- monoclinic Ni2Al5(0 0 1) surface (#15), 6.6 Å film: DFT-r2SCAN density of states within about 0.2 eV of the Fermi energy 0.402 states/eV per atom
- orthorhombic Mg5La6Ag (#65): DFT-HSE06 density of states within about 0.4 eV of the Fermi energy 0.847 states/eV per atom
- orthorhombic La2Cu3Pd3Ni4 (#65): DFT-r2SCAN calculated VBM–CBM gap 0.0 eV
- tetragonal ReCr2O6(1 0 0) surface (#136), 9.0 Å film: DFT-HSE06 (remark: doubtful: the cells may be in different spin or electronic states, so their differences needn't come from the stated change) E_vac − E_VBM 6.7 eV
- tetragonal Sc5PdGa4 (#123): r²SCAN+SOC (remark: doubtful: it includes the strain energy of another functional's geometry) E_f -0.7 eV/atom
- tetragonal Ti4MoNi(1 1 0) surface (#123), 8.7 Å film: DFT-PBEsol density of states within about 0.2 eV of the Fermi energy 1.354 states/eV per atom
- monoclinic Ga6PAs2Sb3 (#8): DFT-r2SCAN average volume per atom 25 Å³/atom
- rhombohedral Hf2CSb(11-20) surface (#166), 10.1 Å film: DFT-r2SCAN density of states within about 0.2 eV of the Fermi energy 0.490 states/eV per atom
- TiCo4Au (F-43m), Ag substituting for Au, 1 in 4: DFT-r2SCAN (remark: doubtful) energy of substitution 0.6 eV
- Y2CrMoCSi2 (Cm), V substituting for Cr, 1 in 4: DFT-PBEsol density of states within about 0.4 eV of the Fermi energy 0.409 states/eV per atom
- orthorhombic PbSn2Te3(0 1 0) surface (#71), 15.9 Å film: SCAN E_vac − E_VBM 4.3 eV
- cubic IrRhZnGa(1 1 0) surface (#216), 6.3 Å film: r²SCAN+SOC density of states within about 0.2 eV of the Fermi energy 0.533 states/eV per atom
- tetragonal LiCuAg2Cl4 (#121): GFN1-xTB (tight binding) average electron effective mass 0.94 m₀
- monoclinic Ag4Te3SeS2 (#8): DFT-PBEsol E_f 0.0 eV/atom
- orthorhombic CoCuPt2NiAl5 (#38): DFT (LDA) (remark: doubtful: it includes the strain energy of another functional's geometry) E_f -0.7 eV/atom
- trigonal Y9Al3N2 (#164), neutral aluminum antisite on the yttrium site (Al_Y) (13-fold site), 28-atom cell: vdW-DF3-opt1 density of states within about 0.4 eV of the Fermi energy 0.660 states/eV per atom